First-principles data

Within r2SCAN on r2SCAN+rVV10 geometries, the reaction Si-N + NH3 → Si-NH2 + H-N of one molecule with one Si-N bond in Si2N2O in the amorphous state (attack on Si bonded to 4 N, cleaving one typical 1.75 Å bond to N that links 3 Si, at 90° and 151° to that bond) (remark: the same calculation in r2SCAN+rVV10 missed its lab check on reaction energies; a learned potential made the glass) is found to have a net reaction energy E_rxn (reference: molecule in vacuum and empty glass matrix, negative values favorable) of 2.38 eV. polar orthorhombic (Pca21) HfO2 with Sc on 6.25% of the cation sites and compensating vacancies on 1.56% of the O sites ((111) film at +3% biaxial strain, one quasi-random Hf30Sc2O63 cell, single domain, axis 1 the long one and 3 along the polarization as counted from fluorite) was studied in LDA (remark: not checked against measurements; functionals disagree widely), where its piezoelectric strain coefficient d33,f of a clamped thin film, normal to the film plane equals 2.46 pm/V. Within r²SCAN, SiGe (F-43m) with P on 3.7% of the Ge sites (8.7×10²⁰ cm⁻³) (ordered alloy, periodic array of neutral dopants, at the undoped r2SCAN lattice) (remark: not checked against measurements) is found to have a Δ_SOC(E_F − E_C) for the undoped host with rigid bands at the same electron concentration n of 0.000 eV. Within rev-vdW-DF2, CO2 on the unpassivated, Ti-terminated (111) surface of TiN (non-dissociative adsorption, θ = 1.08 nm⁻²) (remark: the same calculation in r2SCAN+rVV10 missed its lab check; the program warned about an electronic state; at best metastable, as a reacted form is lower in r2SCAN+rVV10) is found to have an E_ad (negative values indicate attraction to the surface) of -3.28 eV. the P63mc phase of ZnO incorporating 1.2×10²¹ Mo atoms per cm³ in place of 2.78% of its Zn atoms (periodic impurity array (q = 0), undoped r2SCAN latt. params., site sym. 3m, w/o SOC) was studied in LAK on r2SCAN geometries (remark: not checked against measurements; one dopant per cell can't show mixed charge states), where its free electrons per dopant equals 2. magnesium- and niobium-codoped wurtzite GaN, with 4.17% and 2.08% of cation sites occupied, respectively (no applied stress, one SQS realization with cell contents Ga45Mg2NbN48) was studied in r2SCAN+rVV10 (remark: this method missed its lab check), where its electronic dielectric constant in the basal plane equals 5.46 and its extraordinary component of the high-frequency dielectric tensor, E ∥ c equals 5.65. SiH(SiH3)2-Cl with aqueous solvation (unreacted, with the bond to be attacked shown as a dash) was studied in ωB97M-V/SMD//B3LYP-D4, where its Wiberg bond index (WBI) for the Si-Cl bond to the departing group equals 0.83, its IAO charge on the central Si atom equals 0.42 e, its IAO charge on the leaving Cl equals -0.38 e, its ε_HOMO equals -9.650 eV and its lowest unoccupied molecular orbital (LUMO) energy (state may be diffuse) equals 0.705 eV. Within r²SCAN, vacancy-trapped hydrogen in Os (osmium) in No. 194 (nearest neighbors of H: 3 Os) is found to have an E_b of interstitial H to the vacancy (no ZPE, E_b > 0 for attraction) of 0.95 eV and an E_b of interstitial H to the vacancy (with ZPE, E_b > 0 for attraction) of 0.94 eV. The reaction HfCp(NMe2)3 → Hf(C5H5)(NMe2)2* + NMe2* (HfCp(NMe2)3 = (cyclopentadienyl)tris(dimethylamido)hafnium) at a full inhibitor layer of 1,3-dimethylimidazol-2-ylidene (bound by IMe → C5H7N2* + ½ H2; 3.8 per nm²) on bare Ru(0001) (1.57 nm² cell, gas at 10 Pa) was studied in transition-state theory on optB88-vdW//r2SCAN+rVV10 (remark: not checked against measurements; a surface atom is drawn up, over an unknown barrier; from a constrained structure, not a true saddle; the final products' energy is unknown; with estimated vibrations), where its common logarithm of the net per-site reaction rate in s⁻¹ at 150 °C, competition from other reactions ignored equals -60.6, its common logarithm of the net per-site reaction rate in s⁻¹ at 250 °C, competition from other reactions ignored equals -50.3 and its common logarithm of the net per-site reaction rate in s⁻¹ at 350 °C, competition from other reactions ignored equals -43.3. the gas-phase reaction TeH(NHtBu) → Te + tBuNH2 was studied in CCSD(T)//PBE0-D3(BJ) (remark: not checked against measurements; the products need a change of spin), where its single-step enthalpy barrier at 298 K equals 137.4 kJ/mol. the reaction MoCl5* → MoCl4* + Cl* on Si-terminated tetragonal MoSi2(112) precovered with 7.3 H per nm² (1.24 nm² cell) was studied in harmonic transition-state theory on r2SCAN+rVV10//rev-vdW-DF2 (remark: the same calculation in rev-vdW-DF2 missed its lab check on clean surfaces' barriers; the layer rearranges into a higher form than its reference, and a lower one may exist; it may split as it lands; the surface itself rearranges; may be too fast, as any rise to the separated fragments isn't counted), where its lg(k_fwd/s⁻¹) at 200 °C equals 3.8, its lg(k_fwd/s⁻¹) at 300 °C equals 5.3 and its lg(k_fwd/s⁻¹) at 400 °C equals 6.3. the gas-phase ion-pair formation e⁻ + Ga(OMe)3 → Ga(OMe)2⁻ + OCH3⁺ (rearranged) + e⁻ was studied in B2GP-PLYP-D3(BJ)//ωB97X-D3(BJ) (remark: not checked against measurements), where its thermodynamic threshold energy at 0 K equals 8.79 eV.